Calculated properties

r2SCAN gives Li2CaZnF6 (R3, no. 146) a hole mass (in the ab plane) of 20 m_e and a hole mass (along c) of 14 m_e.

r2SCAN gives Sr2Sn3O8 (P63mc, no. 186) a hole mass (in the ab plane) of 6.7 m_e and a hole mass (along c) of 16 m_e.

r2SCAN+rVV10 gives K2Cr2TiSe6 (C2/m, no. 12) a hole mass (along a) of 0.63 m_e, a hole mass (along b) of 0.65 m_e and a hole mass (normal to the ab plane) of 16 m_e.

r2SCAN+rVV10 predicts that Cu2BeGeTe4 (I-4, no. 82) has a hole mass (in the ab plane) of 0.40 m_e and a hole mass (along c) of 0.38 m_e.

r2SCAN+U gives NiCoSnF6 (P312, no. 149) a hole mass (in the ab plane) of 1.8 m_e and a hole mass (along c) of 1.3 m_e.

r2SCAN+rVV10 gives Sr3CdBr6Cl2 (C2/m, no. 12) a hole mass (at 14° from the normal to the ab plane) of 2.9 m_e, a hole mass (along b) of 8.0 m_e and a hole mass (at 14° from a) of 15 m_e.

r2SCAN+rVV10 gives Mg2AuAlSe4 (I-42m, no. 121) a hole mass (in the ab plane) of 2.0 m_e and a hole mass (along c) of 6.3 m_e.

r2SCAN+rVV10 predicts that cesium diiodobromide (Pnma, no. 62) has a hole mass (along a) of 2.2 m_e, a hole mass (along c) of 11 m_e and a hole mass (along b) of 12 m_e.

r2SCAN+rVV10 gives MgCdTe2 (Pmc21) a hole mass (along a) of 1.0 m_e, a hole mass (along b) of 1.1 m_e and a hole mass (along c) of 1.4 m_e.

r2SCAN+U predicts that ZnCr2(SeO3)4 (Pc, no. 7) has a hole mass (along b) of 3.9 m_e and a hole mass (normal to the ab plane) of 6.8 m_e.

r2SCAN gives K2Sm2IrO7 (R-3c, no. 167) a hole mass (in the ab plane) of 9.0 m_e and a hole mass (along c) of 17 m_e.

r2SCAN+rVV10 gives silicon ditelluride (P21/c, no. 14) a hole mass (at 11° from c) of 0.34 m_e, a hole mass (along b) of 0.72 m_e and a hole mass (at 11° from the normal to the bc plane) of 1.2 m_e.

r2SCAN+rVV10 predicts that C4H3N2O3PZn (P21/c, no. 14) has a hole mass (at 9° from the normal to the bc plane) of 1.5 m_e, a hole mass (at 9° from c) of 5.0 m_e and a hole mass (along b) of 26 m_e.

r2SCAN+rVV10 gives K2BeGeSe4 (I-4, no. 82) a hole mass (in the ab plane) of 1.0 m_e and a hole mass (along c) of 0.45 m_e.

r2SCAN predicts that Pd2MoO6 (P42/mnm) has a hole mass (in the ab plane) of 1.7 m_e and a hole mass (along c) of 4.5 m_e.

r2SCAN predicts that Ba2PoO4 (I4/mmm) has a hole mass (in the ab plane) of 0.091 m_e.

r2SCAN gives Ba4Pd3O9 (P1) a hole mass (at 2° from a) of 4.0 m_e and a hole mass (at 3° from [01−1]) of 30 m_e.

r2SCAN gives LiTlTc2O8 (C2/m) a hole mass (at 3° from the normal to the ab plane) of 0.76 m_e, a hole mass (along b) of 2.3 m_e and a hole mass (at 3° from a) of 9.0 m_e.

r2SCAN gives ordered Mg0.25Zn0.75O (Cm, no. 8) a hole mass (along b) of 1.4 m_e, a hole mass (at 4° from c) of 2.0 m_e and a hole mass (at 4° from the normal to the bc plane) of 4.6 m_e.

r2SCAN+rVV10 predicts that SnGeTe2 (R-3m) has a hole mass (in the ab plane) of 0.027 m_e and a hole mass (along c) of 0.055 m_e.

r2SCAN+rVV10 gives RbNaNbCl6 (P-31c, no. 163) a hole mass (in the ab plane) of 6.8 m_e and a hole mass (along c) of 15 m_e.

r2SCAN predicts that Tl4CdV5O15Cl (P4) has a hole mass (in the ab plane) of 3.9 m_e and a hole mass (along c) of 1.4 m_e.

r2SCAN predicts that ZnGe2F6 (C2/c, no. 15) has a hole mass (at 9° from the normal to the bc plane) of 2.3 m_e, a hole mass (at 9° from c) of 6.8 m_e and a hole mass (along b) of 10 m_e.

r2SCAN+rVV10 gives SrAgScTe2Se (Cmcm, no. 63) a hole mass (along a) of 0.20 m_e, a hole mass (along b) of 0.63 m_e and a hole mass (along c) of 1.2 m_e.

r2SCAN+rVV10 gives AgC3N2H6S (P-1, no. 2) a hole mass (at 17° from a) of 2.4 m_e, a hole mass (at 6° from [011]) of 5.1 m_e and a hole mass (at 19° from [01−1]) of 14 m_e.

r2SCAN+U gives SrFe2O4 (P21/c, no. 14) a hole mass (at 6° from the normal to the ab plane) of 8.6 m_e, a hole mass (at 6° from a) of 14 m_e and a hole mass (along b) of 18 m_e.

r2SCAN+U predicts that Ba3NiRu2O9 (P63/mmc, no. 194) has a hole mass (in the ab plane) of 4.3 m_e.

r2SCAN+U+rVV10 gives K3NaCr2Cl9 (P-3m1, no. 164) a hole mass (in the ab plane) of 1.8 m_e and a hole mass (along c) of 2.1 m_e.

r2SCAN+rVV10 gives Ba7B4S13 (C2/c, no. 15) a hole mass (at 8° from [101]) of 10 m_e, a hole mass (at 8° from [10−1]) of 17 m_e and a hole mass (along b) of 20 m_e.

r2SCAN+U gives FeZrF6 (P-1) a hole mass (along [10−1]) of 11 m_e.

r2SCAN+rVV10 gives C18H20N6O6 (P-1, no. 2) a hole mass (at 6° from [1−11]) of 4.8 m_e and a hole mass (at 4° from [1−1−1]) of 7.3 m_e.

r2SCAN+rVV10 predicts that C16H16Se2 (P21/c, no. 14) has a hole mass (normal to the bc plane) of 3.8 m_e, a hole mass (along b) of 4.3 m_e and a hole mass (along c) of 13 m_e.